DFT results

When AgAl₃As₂Te₂ (#115) is calculated with HSE06, the calculated width of the largest electronic gap close to EF is 1.572 eV and the calculated E_LUMO − E_HOMO is 1.572 eV.
When Ta₄NbC₄ (#87) is calculated with PET-OMat-S (machine-learned potential), the lowest optical phonon frequency at Γ (imaginary shown as negative) is 140.1 cm⁻¹.
We ran r2SCAN on a neutral vacant vanadium site (Va(V)) (next to 14 V) in V₃Al (#65) (Al-rich environment, 36 atoms per supercell) and found that its ΔEf is 3.03 eV.
We ran PBEsol on Ce₂N₂Se(101̄1) (#164) (15.1 Å thin film) and found that its electron affinity is 1.87 eV.
We ran LDA on NiAu₄Cu₂ (#139) and found that its mean density of states in a window of roughly ±0.4 eV centred on EF is 0.482 states/eV per atom.
When Rh₃CuGa₄(100) (#139) (4.0 Å thin film) is calculated with r2SCAN, the surface formation energy is 1.42 J m-2.
We ran MS-PBEl on In₆PSb₅(100) (#5) (13.6 Å thin film) and found that its ionization energy is 4.56 eV.
We ran HISS on a bromine-on-chlorine substitution (BrCl) in CaYO₂Cl (#12) (site fraction 1/6) and found that its calculated width of the largest electronic gap close to EF is 6.266 eV and its calculated E_LUMO − E_HOMO is 6.266 eV.